When the (010) CoSn₄ surface (Ccce) (film thickness 23.0 Å) is calculated with HSE06 (remark: doubtful), the mean density of states in a window of roughly ±0.2 eV centred on E_F is 0.287 states/eV per atom.
When the (101) surface of Ti4Ru5Sn (P4/mmm) (9.0 Å film) is calculated with HISS, the mean density of states in a window of roughly ±0.2 eV centred on E_F is 0.270 states/eV per atom.
When a (100) surface slab of Sr₂Pd₂Bi₃ (approximately 11 Å thick, indexed in the unit cell of the ordered structure) is calculated with TM, the mean density of states in a window of roughly ±0.2 eV centred on E_F is 0.314 states/eV per atom.
When La₂PtGa (P2₁/m) is calculated with PBEsol, the mean density of states in a window of roughly ±0.2 eV centred on E_F is 0.985 states/eV per atom.
We ran rev-vdW-DF2 on the (001) Ni₃GeSi₂ surface (P2₁/m) (film thickness 7.9 Å) and found that its mean density of states in a window of roughly ±0.2 eV centred on E_F is 0.474 states/eV per atom.
We ran HSE06 on the (112̄0) Hf₂PdNi₃Al₂ surface (P3m1) (film thickness 10.2 Å) and found that its mean density of states in a window of roughly ±0.2 eV centred on E_F is 0.453 states/eV per atom.
When the (112̄0) TiTaAlN surface (P6̄m2) (film thickness 4.5 Å) is calculated with HSE12s+SOC, the mean density of states in a window of roughly ±0.2 eV centred on E_F is 0.403 states/eV per atom.
When VCo₃Ga₂ (P4/mmm) is calculated with LDA, the mean density of states in a window of roughly ±0.2 eV centred on E_F is 0.737 states/eV per atom.
When the (100) surface of MoIrAl (Imma) (13.7 Å film) is calculated with optB86b-vdW, the mean density of states in a window of roughly ±0.2 eV centred on E_F is 0.651 states/eV per atom.
We ran MVS on the (100) surface of BaMgPt2Al (I-4m2) (6.4 Å film) and found that its mean density of states in a window of roughly ±0.2 eV centred on E_F is 0.494 states/eV per atom.
We ran HSE06 on the (010) FePt₃Ni₄ surface (Immm) (film thickness 3.7 Å) and found that its mean density of states in a window of roughly ±0.2 eV centred on E_F is 0.351 states/eV per atom, its spin polarization near the Fermi level is -58.37 % and its highest spin moment of any atom is 3.651 Bohr magnetons.
We ran PBEsol on the (0001) Mn₃Ge surface (P6₃/mmc) (film thickness 4.1 Å) and found that its mean density of states in a window of roughly ±0.2 eV centred on E_F is 1.015 states/eV per atom, its spin polarization near the Fermi level is 31.61 % and its highest spin moment of any atom is 0.911 Bohr magnetons.
When a (100) film of Pt4Ni4Ga (about 8 Å thick (on the ordered crystal's own axes), with Co for the outermost Ni) is calculated with LDA, the mean density of states in a window of roughly ±0.2 eV centred on E_F is 1.402 states/eV per atom, the spin polarization near the Fermi level is -59.25 % and the highest spin moment of any atom is 1.767 Bohr magnetons.
When the (110) HfAu₅Zn₄ surface (P4/mmm) (film thickness 8.8 Å) is calculated with PBEsol, the mean density of states in a window of roughly ±0.2 eV centred on E_F is 0.416 states/eV per atom.
When the (111) surface of L12 Mn3Sb (Pm-3m) (6.5 Å film) is calculated with LDA, the mean density of states in a window of roughly ±0.2 eV centred on E_F is 1.438 states/eV per atom, the spin polarization near the Fermi level is -33.20 % and the highest spin moment of any atom is 3.203 Bohr magnetons.
When the (10-11) surface of In6Al7 (R-3m) (9.5 Å film) is calculated with HISS, the mean density of states in a window of roughly ±0.2 eV centred on E_F is 0.358 states/eV per atom.
We ran HSE06 on the (100) TaCo₂B₄ surface (Immm) (film thickness 7.6 Å) and found that its mean density of states in a window of roughly ±0.2 eV centred on E_F is 0.194 states/eV per atom.
We ran LDA on the (100) Zr₂PtGa₂ surface (P4/mbm) (film thickness 16.2 Å) and found that its mean density of states in a window of roughly ±0.2 eV centred on E_F is 0.607 states/eV per atom.
We ran optB88-vdW on the (101̄0) MnNi₅ surface (P6̄2m) (film thickness 7.4 Å) and found that its mean density of states in a window of roughly ±0.2 eV centred on E_F is 1.520 states/eV per atom, its spin polarization near the Fermi level is -62.19 % and its highest spin moment of any atom is 3.127 Bohr magnetons.
We ran PBEsol on a (110) surface slab of Sc₂RuSn (approximately 9 Å thick, indexed in the unit cell of the ordered structure) and found that its mean density of states in a window of roughly ±0.2 eV centred on E_F is 0.841 states/eV per atom.
When W₄Mo₅ (I4/mmm) is calculated with r2SCAN+SOC, the mean density of states in a window of roughly ±0.2 eV centred on E_F is 0.481 states/eV per atom.
We ran r2SCAN on the (112̄0) RuNi₂Cu₂ surface (R3̄m) (film thickness 7.7 Å) and found that its mean density of states in a window of roughly ±0.2 eV centred on E_F is 1.069 states/eV per atom.
When the (110) MgZrNi₂ surface (Fm3̄m) (film thickness 8.7 Å) is calculated with r2SCAN, the mean density of states in a window of roughly ±0.2 eV centred on E_F is 0.675 states/eV per atom.
We ran PBEsol on a (101) film of Mg5PdAg4 (about 13 Å thick ({510} on the underlying cubic axes), with Au for the outermost Ag) and found that its mean density of states in a window of roughly ±0.2 eV centred on E_F is 0.321 states/eV per atom.
When the (100) BaScSi surface (P4/nmm) (film thickness 11.9 Å) is calculated with WC, the mean density of states in a window of roughly ±0.2 eV centred on E_F is 1.093 states/eV per atom.
We ran PBEsol on the (100) CaPdAuAg surface (I4̄m2) (film thickness 8.3 Å) and found that its mean density of states in a window of roughly ±0.2 eV centred on E_F is 0.399 states/eV per atom.
We ran LDA on the (110) surface of V4W3Mn (P4/mmm) (6.4 Å film) and found that its mean density of states in a window of roughly ±0.2 eV centred on E_F is 1.199 states/eV per atom.
We ran PBEsol on the (101̄1) YGa₃ surface (R3̄m) (film thickness 10.4 Å) and found that its mean density of states in a window of roughly ±0.2 eV centred on E_F is 0.415 states/eV per atom.
We ran HSE06 on Ti₃Mo₅ (C2/m) and found that its mean density of states in a window of roughly ±0.2 eV centred on E_F is 0.782 states/eV per atom.
When the (100) SrMg₂PtSi surface (I4mm) (film thickness 8.8 Å) is calculated with r2SCAN+D3(BJ), the mean density of states in a window of roughly ±0.2 eV centred on E_F is 0.439 states/eV per atom.
When the (101) MgSc₅Zn₄ surface (P4/mmm) (film thickness 9.7 Å) is calculated with PBEsol, the mean density of states in a window of roughly ±0.2 eV centred on E_F is 1.227 states/eV per atom.
We ran HSE12 on the (110) TiCoAl surface (Cmcm) (film thickness 10.9 Å) and found that its mean density of states in a window of roughly ±0.2 eV centred on E_F is 0.424 states/eV per atom.